monoclinic SnMoSe4 (space group No. 8), under 8 GPa
functional: SCAN
reflectance at 589 nm: 50.83 %
refractive index at 589 nm: 3.004
extinction coefficient at 589 nm: 2.899
refractive index at 193 nm: 1.724
extinction coefficient at 193 nm: 2.601

Hf2Ti2PdCu (space group Cmmm)
functional: DFT (PBEsol)
density of states within about 0.2 eV of the Fermi level: 0.610 states/eV per atom